| Formula | Space group | System | Theory | Remark | Result | experiment |
|---|---|---|---|---|---|---|
| monoclinic ordered Sn0.25Ge0.375Si0.375 | Cm | - | PET-MAD-S 1.6 (machine-learned potential) | - | bulk modulus 63 GPa | - |
| cubic Ti-Mo-Pt compound Ti2MoPt | Fm-3m | - | DFT-PBEsol | without LO-TO splitting | highest optical phonon frequency at Γ 268 cm-1 | - |
| pyrochlore yttrium hafnate | - | under uniaxial strain of +2% in the [001] direction, other dimensions fixed | DFT (r2SCAN) | - | mean nearest-neighbour distance 2.124 Å; shortest O nearest-neighbour distance 2.065 Å; longest center-to-vertex distance in the O coordination polyhedron 2.275 Å | - |
| ordered AlSe0.5S0.5 | - | 2D form, under an in-plane biaxial strain of +3% | DFT (LDA) | without LO-TO splitting | highest optical phonon frequency at Γ 468 cm-1 | - |
| SnGeSb4Te8 | R-3m | +1.6% uniaxial strain along [11-20], other dimensions held | rVV10 | - | mean nearest-neighbour distance 3.086 Å; shortest Te nearest-neighbour distance 3.052 Å; longest center-to-vertex distance in the Te coordination polyhedron 3.269 Å | - |
| CaZn5 | P6/mmm | - | DFT-PBE | - | E_form -0.22 eV atom⁻¹ | formation enthalpy -138.1 kJ/mol (ξ) |
| Nb2SnMoS8 (niobium tin molybdenum sulfide) | - | 2D form, uniaxial strain of +1.6% parallel to the shortest primitive vector | GFN1-xTB (tight binding) | - | density of states within about 0.2 eV of the Fermi energy 0.601 states/eV per atom; ΔE vs. the undeformed cell 1.247 meV/atom; uniaxial stress (tension positive) 0.835 N/m | - |
| LaLuAl2O6 | P4/mmm | - | HSE06@PBE | - | calculated band gap 4.89 eV | - |